First-principles data

NaAlF4 (Cmcm) (ion: Na, by: vacancy) was studied in the learned potential PET-MAD (on structures that it relaxed and DFT didn't), where its MLIP energy barrier for sodium migration via the vacancy mechanism equals 0.60 eV.

Within the learned potential PET-MAD (on structures that it relaxed and DFT didn't), orthorhombic sodium calcium chloride Na2CaCl4 (Imma, #74) (ion: Na, by: vacancy) is found to have a MLIP energy barrier for sodium migration via the vacancy mechanism of 0.30 eV and an E_m(V_Na) for 3D percolation (MLIP) of 0.48 eV.

Within the learned potential PET-MAD (on structures that it relaxed and DFT didn't), Na3VO4 (Pmn21) (ion: Na, by: vacancy) is found to have a MLIP energy barrier for sodium migration via the vacancy mechanism of 0.44 eV and an E_m(V_Na) for 3D percolation (MLIP) of 0.62 eV.

hexagonal sodium cadmium sulfide Na6CdS4 (P63mc, #186) (ion: Na, by: vacancy) was studied in the learned potential PET-MAD (on structures that it relaxed and DFT didn't), where its MLIP energy barrier for sodium migration via the vacancy mechanism equals 0.27 eV and its E_m(V_Na) for 3D percolation (MLIP) equals 0.28 eV.